DFT results

r2SCAN meta-GGA predicts that MnCr2O4 [F-43m] (-2% biaxial strain in the (001) plane) has a net magnetization of 0.9 μ_B/atom. In the lab, unstrained MnCr2O4 (spinel, Fd-3m) shows a saturation moment per atom of 0.171 μB.

r2SCAN meta-GGA predicts that tetragonal CsGeI$_3$ [P4/mbm, #127] has a harmonic mean of the directional hole effective masses of 0.057 m0.

DFT (PBE) gives tetragonal Sr$_2$TiHfO$_6$ [P4/mmm, #123] (1.5 GPa) a relative change in volume ΔV/V$_0$ of -0.895 %.

DFT-LDA gives orthorhombic B$_3$NP$_2$ [Imm2, #44] (remark: doubtful: it includes the strain energy of another functional's geometry) an E$_f$ of -0.6 eV/atom.

PW91 predicts that In2GaN3 [P-3m1] (remark: without LO-TO splitting) has a highest Γ-point phonon frequency of 530 1/cm.

MS2 gives trigonal Hf$_2$TaC$_3$ [P$\bar{3}$m1, #164] a volume of 12 A^3/atom.

RPBE+D3 gives InAlSb2 [P-4m2] a calculated E$_{gap}$ of 0.6 eV.

GFN1-xTB (tight binding) gives orthorhombic SnSi$_4$C$_5$ [Imm2, #44] (-1.5% isotropic strain within the (001) plane) a volume of 11 A^3/atom.